crystal	method	remark	acceptor energy level [eV]
Ge, doped with 10^19.95 cm⁻³ Ga, grown at 600 °C	HSE (25% exact exchange in Si, 33% in Ge)	-	0.00983
Mg/In co-doped cubic GaN (10^16.2 cm⁻³ Mg, 10^19 cm⁻³ In) annealed at 1050 °C after growth at 1050 °C, anion share 1 and a hydrogen pressure of 10^0 bar	VASP (PBEsol)	hydrogen from H2 or its compound with the anion, whichever gives it the lower chemical potential	0.127